CuCr2S4 in #141, cobalt on the chromium site (Co_Cr), substituted fraction x = 1/8 by DFT-PBEsol → density of states N(E) averaged over approximately E_F ± 0.4 eV 0.412 states/eV per atom, electron spin polarization in an energy window around E_F 70.56 %, net spin magnetisation per cell 17.17 μ_B, largest local magnetic moment (spin contribution) 2.414 μ_B
CdSnO3 in Pnma, (001) surface, 5.6 Å film by DFT-PBE → E_vac − E_CBM 5.41 eV
Ga3Al2As2Sb3 in Cm by DFT-PBE → calculated widest DOS gap near the Fermi level E_F 0.323 eV, calculated energy gap between occupied and unoccupied states 0.323 eV
TaVO4 in Cmmm, (100) surface, 13.1 Å film by vdW-DF (remark: doubtful: it includes the strain energy of another functional's geometry) → surface energy per unit area 1.01 J/m2
Cs3SnPb2Br9 in #164 by vdW-DF-C09 (remark: doubtful: the cell and its end members may not have kept one structure) → ΔE_mix vs. Pm-3m CsPbBr3 and Pm-3m CsSnBr3 0.696 meV/atom
ScAg2Al in Fm-3m, neutral Al vacancy, 32-atom cell by DFT-PBEsol → average outward breathing displacement of the defect's nearest neighbours -0.005 Å, largest displacement of a host atom 0.020 Å
InGaAlAs3, (11-20) surface slab, thickness ≈ 8 Å, indices referred to the ordered cell, N substituted for the outermost As by PBE+D3 → E_vac − E_CBM 4.08 eV
TaInSe2 in #187, (11-20)-oriented surface, thickness t = 6.8 Å by DFT-PBEsol → work function Φ 4.40 eV
marcasite-type CrSb2, (001)-oriented surface, thickness t = 4.7 Å by DFT-PBE (remark: not the ground state) → work function Φ 3.88 eV
TiCo in Pm-3m, W substituting for Ti, 1 in 16 by DFT-PBEsol → lattice parameter a 2.937 Å, ⟨d⟩ from the doped site to its 8 NNs 2.592 Å, change in cell volume per atom 0.133 %
B11 TiAg in P4/nmm, (100) surface, 5.7 Å film by DFT-PBEsol → mean nearest-neighbor separation 2.722 Å, slab thickness between the outermost nuclei 4.266 Å, closest atom–atom distance 2.637 Å
InN, (11-20)-oriented surface, thickness t = 3.6 Å by MACE-MPA-0+D3(BJ) (machine-learned potential) → surface energy per unit area 1.31 J/m2
HfZrCN in #160, titanium on the zirconium site (Ti_Zr), substituted fraction x = 1/7 by PET-OMAD-S (machine-learned potential) → energy of substitution 0.41 eV
CrCl3, titanium on the chromium site (Ti_Cr) in a sheet, substituted fraction x = 1/8 by DFT-PBE → net spin magnetisation per cell 22 μ_B, largest local magnetic moment (spin contribution) 2.761 μ_B
AgCuAl2O4 in P-6m2, (11-20) surface, 7.3 Å film by PBE+D4 → calculated lowest direct band-gap energy E_dir 1.026 eV
HfIr3 in Pm-3m, neutral Ir vacancy, 32-atom cell, Hf-rich by MACE-MPA-0 (machine-learned potential) → formation energy E_f 1.69 eV
ScIn3O6 in #146, tin on the scandium site (Sn_Sc), substituted fraction x = 1/4 by DFT-PBEsol (remark: doubtful) → energy of substitution 5.27 eV
ordered Sn0.5Ge0.5S0.5Te0.5 in #8, (010)-oriented surface, thickness t = 8.4 Å by DFT-PBEsol → E_vac − E_CBM 3.97 eV
Mg2SnZn3S3Se3 in #157, (10-10)-oriented surface, thickness t = 12.1 Å by DFT (LDA) → E_vac − E_CBM 3.70 eV
WMoSe4 in Pmma, neutral Mo-on-Se antisite (next to 2 Mo and 1 W), 24-atom cell, from the pure elements by MACE-MPA-0 (machine-learned potential) (remark: doubtful: it includes the strain energy of another functional's geometry) → formation energy E_f 4.29 eV
m-HfO2, (001)-oriented surface, thickness t = 10.3 Å by BLYP → ionization potential (IP) 6.93 eV
Sc2InN3 in #164, oxygen on the nitrogen site (O_N) (next to 3 In and 3 Sc), substituted fraction x = 1/12 by DFT-PBE → lattice parameter a 3.243 Å, c lattice constant 7.900 Å, ⟨d⟩ from the doped site to its 6 NNs 2.343 Å, change in cell volume per atom -0.025 %
Zr2NbN3 in #71, (010)-oriented surface, thickness t = 6.8 Å by DFT-PBEsol → calculated bandgap energy 0.00 eV
AlBN2, (11-20) surface slab, approximately 7 Å thick, {110} in cubic notation, with arsenic replacing the outermost aluminum by DFT-PBEsol → E_vac − E_CBM 3.60 eV
ordered W0.5Mo0.5O3 in #31 by rev-vdW-DF2 → lattice parameter a 3.739 Å, cell parameter along the b axis 14.19 Å, c lattice constant 3.842 Å, calculated density 6.124 g/cm3, mean nearest-neighbor separation 1.788 Å, average layer spacing d_avg 7.094 Å
CdCl2 in #166, antimony on the cadmium site (Sb_Cd), 8.33% Sb substitution by PBE+D3(BJ) → lattice parameter a 3.920 Å, c lattice constant 17.46 Å, ⟨d⟩ from the doped site to its 6 NNs 2.870 Å, change in cell volume per atom 1.974 %
NbMoAl6 in #123, tin on the aluminum site (Sn_Al) (next to 8 Al and 4 Mo), substituted fraction x = 1/24 by PW91 → density of states N(E) averaged over approximately E_F ± 0.4 eV 0.383 states/eV per atom
L12 AuPd3, (111)-oriented surface, thickness t = 6.8 Å by DFT-PBEsol → surface energy per unit area 1.56 J/m2
MgZn2S3 in #156, neutral interstitial sulfur (S_i), 24-site supercell by DFT (LDA) → calculated widest DOS gap near the Fermi level E_F 1.888 eV, calculated energy gap between occupied and unoccupied states 1.888 eV
Al3Ag in Pm-3m, neutral Ag-on-Al antisite, 32-atom cell, Al-rich by PET-OMAD-S (machine-learned potential) → formation energy E_f -0.53 eV
ordered Al0.3In0.5Ga0.2As in #6 by PET-OMAD-S+D3(BJ) (machine-learned potential) → bulk modulus 64 GPa
Be3ZnO4 in Amm2, F substituting for O (next to 4 Be), 1 in 16 by DFT-PBE → energy of substitution 1.74 eV